Calculated properties

lutetium-doped wurtzite AlN (33.3% of cation sites), ε = -2% (biaxial), (0001) film, Al32Lu16N48 SQS supercell, collective wurtzite-to-wurtzite inversion via the layered-hexagonal geometry | GGA-PBEsol (remark: the same calculation in r2SCAN+rVV10 missed its lab check; real films switch at far lower fields) | forward intrinsic coercive field (maximum-slope estimate from the switching path) 34.0 MV/cm | intrinsic coercive field for backward switching, from the steepest slope of the energy path 34.1 MV/cm
columnar-ordered B-substituted wurtzite AlN (B on 8.33% of cation sites, filled columns parallel to the c axis), stress: 0, cell: Al44B4N48, polarization switching: homogeneous, path: via layered hexagonal | r2SCAN+rVV10 (remark: this method missed its lab check; real films switch at far lower fields) | forward intrinsic coercive field (maximum-slope estimate from the switching path) 36.9 MV/cm | intrinsic coercive field for backward switching, from the steepest slope of the energy path 36.9 MV/cm
zinc- and tantalum-codoped wurtzite GaN, with 4.17% and 2.08% of cation sites occupied, respectively, stress-free, single Ga45Zn2TaN48 special quasirandom structure, collective polarization reversal through the hexagonal-BN-like intermediate | r²SCAN (remark: the same calculation in r2SCAN+rVV10 missed its lab check; real films switch at far lower fields) | forward intrinsic coercive field (maximum-slope estimate from the switching path) 35.6 MV/cm | intrinsic coercive field for backward switching, from the steepest slope of the energy path 35.5 MV/cm
wurtzite AlN with Ti on 4.17% of the cation sites and C on 4.17% of the anion sites, stress-free, one quasi-random Al46Ti2C2N46 cell, uniform polarization reversal through the layered hexagonal structure | LDA (remark: the same calculation in r2SCAN+rVV10 missed its lab check; real films switch at far lower fields) | forward intrinsic coercive field (maximum-slope estimate from the switching path) 24.5 MV/cm | intrinsic coercive field for backward switching, from the steepest slope of the energy path 22.4 MV/cm